| Compound | Space group | System | Method | Remark | Result |
|---|---|---|---|---|---|
| Sr3Zr2SnO9 | P4/mmm | - | SevenNet-l3i5 (machine-learned potential) | - | minimum optical phonon frequency ω_min at the Γ point (imaginary modes negative) -60.11 1/cm |
| Ta2ZrN3 | P-6 | - | PET-OMat-S (machine-learned potential) | - | minimum optical phonon frequency ω_min at the Γ point (imaginary modes negative) 152.2 1/cm |
| LiAlSn2O6 | P4/mmm | - | SevenNet-0 (machine-learned potential) | - | minimum optical phonon frequency ω_min at the Γ point (imaginary modes negative) -329.2 1/cm |
| SnBiSbSe4 | I-4m2 | - | PET-OMAD-S+D3(BJ) (machine-learned potential) | - | minimum optical phonon frequency ω_min at the Γ point (imaginary modes negative) -98.67 1/cm |
| Cd3SnTe4 | Pm-3m | - | DFT (PBEsol) | - | minimum optical phonon frequency ω_min at the Γ point (imaginary modes negative) 31.06 1/cm |
| In2AlP3 | I-4m2 | fixed In2AlAs3 cell | DFT (PBE) | - | minimum optical phonon frequency ω_min at the Γ point (imaginary modes negative) 68.03 1/cm |
| YSc2In2N5 | Immm | - | r2SCAN meta-GGA | - | minimum optical phonon frequency ω_min at the Γ point (imaginary modes negative) 99.61 1/cm; mean high-frequency relative permittivity 8.698; direction-averaged n(0) 2.949 |
| ordered In0.6Al0.4P | R3m | - | MACE-MPA-0 (machine-learned potential) | - | minimum optical phonon frequency ω_min at the Γ point (imaginary modes negative) 44.16 1/cm |
| SnGe2O6 | C2 | - | MACE-MPA-0 (machine-learned potential) | - | minimum optical phonon frequency ω_min at the Γ point (imaginary modes negative) 95.87 1/cm |
| BaSrZr2O6 | Amm2 | - | rigid-ion Morse (force field) | doubtful | minimum optical phonon frequency ω_min at the Γ point (imaginary modes negative) 75.81 1/cm |
| Li2NiZrO4 | C2/m | - | MACE-MPA-0 (machine-learned potential) | - | minimum optical phonon frequency ω_min at the Γ point (imaginary modes negative) 124.4 1/cm |
| CoAl3 | P4/mmm | +0.8% biaxial strain in the (001) plane | MEAM (force field) | - | minimum optical phonon frequency ω_min at the Γ point (imaginary modes negative) 127.7 1/cm |